First-principles data

Task: estimate the DFT-r2SCAN result for a Na-for-Ga substitution in β-Ga₂O₃ (Ga site surrounded by 6 O atoms averaging 2.00 Å away, m_tot(q = +2) = 2 μB, m_tot(q = +1) = 1 μB) (remark: one charge would lose its carrier to a band; the host also self-traps holes; from an extrapolated curve; such barriers missed their lab check, and real ones can be far lower).
Answer: Marcus barrier for hole capture in charge state +1 0.23 eV

Task: estimate the r²SCAN molecular dynamics result for a PKA on the O sublattice of InGaZnO₄ (layered, Ga/Zn-ordered structure, axes b < a < c, bonded to 3 In and 1 Zn, 182-atom cell at 0 K, kicked along [0.54 -0.85 1], 38° from pointing at a bonded neighbour, on a line that passes 0.7 Å from the O atom 4.7 Å ahead, one trajectory after a recoil of 18.8 eV) (remark: may be off, as a trajectory didn't conserve energy well).
Answer: time of maximum potential energy 37.5 fs, PKA displacement at the potential energy maximum 3.28 Å, shortest Ga-Ga interatomic distance in the supercell during the trajectory 2.80 Å, d_min(Ga–In) reached in the cell 3.03 Å, d_min(Ga–O) reached in the cell 1.55 Å and d_min(Ga–Zn) reached in the cell 2.76 Å